Computed values

Task: estimate the HSE06+D3 result for an ultrathin sheet of hexagonal YHBrI (space group #186) (4 layers).
Answer: height difference Δz between the highest and lowest atoms 26.72 Å and mean interlayer spacing ⟨d⟩ 7.575 Å

Task: estimate the MACE-MPA-0 (machine-learned potential) result for SrAs2Se4 (space group P1).
Answer: V/N 29.9 Å³/atom

Task: estimate the SevenNet-0 (machine-learned potential) result for cubic CoMnNbHf (space group #216).
Answer: V/N 14.9 Å³/atom

Q: What does MEAM (force field) give for the (11-20) surface of PtCu2 (space group P-3m1) (5.3 Å film)?
A: The surface energy is 1.74 J/m2.